Simulation summary

ωB97M-V//r2SCAN+rVV10 predicts that ClF₃ on Si(100)-(2×1) where every dimer carries one OH on one atom and one H on the other, the OH always on the same side of the row (coverage 0.85 per nm², reacted: split into Cl (on Si) and 3 × F (on Si), 3 Cl-F bonds opened) (remark: not checked against measurements; other products may be lower) has a ΔE_ads, reactive, from the gas phase (exothermic < 0) of -11.75 eV. rev-vdW-DF2//r2SCAN+rVV10 predicts that WF6 adsorbed on amorphous SiO2 with 4.1 OH per nm² (coverage 0.69 per nm², reacted: split into WF5 (on O) and F (on Si), 1 W-F bond opened) (remark: the same calculation in r2SCAN+rVV10 missed its lab check; one small patch, and a learned potential made the glass; the surface is metastable, as it has a lower form; other products may be lower) has a ΔE_ads, reactive, from the gas phase (exothermic < 0) of -1.42 eV.